Calculated properties

Crystal & Symmetry & Functional & Remark & Result \\
\hline
Sr₂CaAmO₆ & P2₁/c, monoclinic & r²SCAN & - & calculated lowest direct bandgap 0.49 eV; calculated fundamental gap including spin–orbit effects 0.51 eV \\
SrLuIO₆ & P3̄1c, trigonal & r²SCAN & - & calculated lowest direct bandgap 3.37 eV; calculated fundamental gap including spin–orbit effects 3.09 eV \\
CdHf(PO4)2 & C2/m & HSE06 & - & calculated lowest direct bandgap 5.85 eV; calculated fundamental gap including spin–orbit effects 5.62 eV; calculated smallest direct gap including spin–orbit coupling (SOC) 5.85 eV \\
VMo₂S₄ & C2/m, monoclinic & HSE06 & - & calculated lowest direct bandgap 0.83 eV \\
Nd₂MoO₆ & I4₁/acd, tetragonal & HSE06 & 4f levels left out & calculated lowest direct bandgap 3.98 eV \\
Ba3GaSb3 & Pnma & HSE06 & - & calculated lowest direct bandgap 0.83 eV; calculated fundamental gap including spin–orbit effects 0.61 eV; calculated smallest direct gap including spin–orbit coupling (SOC) 0.61 eV \\
Fe3BO6 & Pnma & HSE06 & - & calculated lowest direct bandgap 3.14 eV \\
CaMgBr₄ & C2/m, monoclinic & HSE06 & - & calculated lowest direct bandgap 5.30 eV; calculated fundamental gap including spin–orbit effects 5.17 eV; calculated smallest direct gap including spin–orbit coupling (SOC) 5.17 eV \\
FrAlO2 & Fd-3m & HSE06 & - & calculated lowest direct bandgap 5.64 eV; calculated fundamental gap including spin–orbit effects 5.64 eV; calculated smallest direct gap including spin–orbit coupling (SOC) 5.64 eV \\
CaY₂O₄ & Pnma, orthorhombic & HSE06 & - & calculated lowest direct bandgap 5.31 eV; calculated fundamental gap including spin–orbit effects 5.31 eV \\
VTe₃ & P2₁/c, monoclinic & HSE06 & - & calculated lowest direct bandgap 0.90 eV \\
Ag₂MoO₅ & C2/c, monoclinic & HSE06 & - & calculated lowest direct bandgap 1.01 eV \\